Calculated properties

- Nb2O8TiV (space group Immm): DFT (r2SCAN) volume 11 Å³ per atom
- ClCsO6Ti (space group P312), -1.2% biaxial strain parallel to (0001): B1WC calculated band gap 2.8 eV
- F6LiRu (space group P312), -1.2% biaxial strain parallel to (0001): hybrid DFT (HSE06) magnetic moment 0.4 μB per atom
- Mg2PbSe4Sn (space group P2/m), fixed Mg2PbSnS4 cell: M08-HX calculated band gap 2.3 eV
- Hf2Ru (space group I4/mmm): DFT (PBEsol) resistivity from phonons at 300 K (in the basal plane) 18.45 μΩ cm, resistivity from phonons at 300 K (along c) 47.12 μΩ cm, electron-phonon coupling constant λ 0.434, electrons' mean free path at 300 K 4.863 nm
- RhTi2 (space group I4/mmm), -1.2% biaxial strain parallel to (001): PET-OMAD-S (machine-learned potential) (remark: without LO-TO splitting) highest zone-center phonon 335 cm⁻¹
- HfNa2O6W (space group R-3): DFT (PBEsol) formation energy -2.6 eV per atom
- IrNiW6 (space group Pm-3): hybrid DFT (HSE06) formation energy 0.2 eV per atom